Task: estimate the PBE result for monoclinic Ca2 Ge1 Pt2 (space group No. 15).
Answer: density 8.38 g/cm³, energy above competing phases -41 meV/atom, cohesive energy 4.67 eV/atom and states at Fermi level 0.50 per eV per atom

Q: What does r²SCAN+rVV10 give for trigonal As1 Rb1 S2 Y2 (space group No. 164)?
A: The energy of formation is -2.06 eV per atom.

Q: What does r²SCAN+rVV10 give for K2Se3 (space group Cmc21)?
A: The net moment is 0.00 μB per atom.

Q: What does r²SCAN+U give for monoclinic Ba1 Co1 F5 (space group No. 12)?
A: The largest atomic moment is 3.08 μB, the magnetisation is 0.00 T and the lead of parallel spins over the best other order is -55.1 meV per magnetic atom.

Q: What does r²SCAN+U give for cubic Ac2 Mn1 O6 Pd1 (space group No. 225)?
A: The energy of formation is -2.60 eV per atom.

Task: estimate the r²SCAN+rVV10 result for triclinic Cs1 Mo3 Te6 (space group No. 2) (spin-unpolarized).
Answer: density 6.09 g/cm³, cohesive energy 3.84 eV/atom and states at Fermi level 0.139 per eV per atom

Q: What does HSE06 give for ZrI3 (space group Pmmn)?
A: The computed band gap is 0.87 eV.

Q: What does r2SCAN give for tetragonal Co1 Fe1 P1 (space group No. 131)?
A: The density is 6.87 g/cm³, the energy above competing phases is 147 meV/atom, the cohesive energy is 4.54 eV/atom and the states at Fermi level is 0.64 per eV per atom.

Task: estimate the r2SCAN result for orthorhombic B1 Cs1 Li2 S3 (space group No. 59).
Answer: density 2.84 g/cm³, energy above competing phases 56 meV/atom and cohesive energy 3.89 eV/atom

Measurements on N2 Sb1 U2 (I4/mmm) find a density of 11.116 g/cm³ ((Na0.25Bi0.75)2O2Cl type, X-ray density).
Q: What does PBE give for tetragonal N2 Sb1 U2 (space group No. 139)?
A: The density is 11.25 g/cm³, the energy above competing phases is -155 meV/atom, the cohesive energy is 6.34 eV/atom and the states at Fermi level is 1.44 per eV per atom.

Task: estimate the r2SCAN result for FeRhIr (space group I4mm).
Answer: largest atomic moment 3.08 μB, magnetisation 0.00 T, size of the spin polarisation at Fermi level 0.0 % and lead of parallel spins over the best other order -126.3 meV per magnetic atom

Q: What does r2SCAN give for tetragonal Lu1 N5 U4 (space group No. 139)?
A: The energy of formation is -1.60 eV per atom.